Computed values

* MgO (Fm-3m), P on Mg's site, charge +3, no free-carrier scattering, 1e20 defects/cm³: HSE06 (partly with r2SCAN force constants) + T-matrix and Boltzmann transport (remark: the same calculation in r2SCAN missed its lab check on dopants that give free carriers) average defect scattering rate of 2 THz phonons from mass contrast alone 0.0072 ns⁻¹, average defect scattering rate of 3 THz phonons from mass contrast alone 0.041 ns⁻¹, average defect scattering rate of 4 THz phonons from mass contrast alone 0.16 ns⁻¹, average defect scattering rate of 6 THz phonons from mass contrast alone 1.5 ns⁻¹, average defect scattering rate of 8 THz phonons from mass contrast alone 15 ns⁻¹, average defect scattering rate of 12 THz phonons from mass contrast alone 5.0 ns⁻¹
* CHC adspecies on the Al termination of Al3Ti(110): rev-vdW-DF2 minimum adsorbate–surface C–Al distance 2.00 Å, minimum adsorbate–surface C–Ti distance 2.08 Å, C–C bond length in the adsorbate 1.46 Å, C–H bond distance in the adsorbate 1.10 Å